| compound | space group | case | method | remark | ionization potential [eV] | measured |
|---|---|---|---|---|---|---|
| α-quartz SiO2 | P3121 | (0001) surface, 5.5 Å film | LDA | - | 8.52 | SiO2 (amorphous): ionisation energy 9.4 eV |
| B3SbAs2 | Imm2 | (010) surface, 20.9 Å film | r²SCAN | - | 4.82 | - |
| InGa$_2$Sb$_2$Bi(11$\bar{2}$0) slab | P3m1 | thickness t = 8.9 Å | PBEsol | - | 4.41 | - |
| galena (PbS) | Fm-3m | (001) surface, 8.9 Å film | HSE06@PBE | - | 4.82 | PbS (Fm-3m): ionisation energy 5 eV (photoemission threshold) |
| As$_2$O$_3$ | Fdd2 | sheet, 3-layer slab | PBE+D3(BJ) | - | 6.05 | - |
| GeSb$_2$SeTe$_3$ | - | sheet | r²SCAN | doubtful | 4.44 | - |
| ferroelectric NbLiO$_3$(11$\bar{2}$0) slab | R3c | thickness t = 7.8 Å | r²SCAN | - | 7.50 | - |
| B$_2$NP(11$\bar{2}$0) slab | R3m | thickness t = 8.7 Å | HSE06 | - | 5.25 | - |
| Al$_3$Ga$_3$As$_2$PSb$_3$(10$\bar{1}$0) slab | P31m | thickness t = 6.3 Å | PBE | - | 5.03 | - |
| AgAuTe | Cmcm | (100) surface, 8.8 Å film | PBEsol | - | 4.88 | - |
| BiSbSeTe2 | C2/m | sheet, 2 layers | HSE06@PBE | - | 4.99 | - |
| Cd$_2$As$_2$O$_7$ | - | (110) film, thickness ≈ 11 Å | r²SCAN | - | 7.61 | - |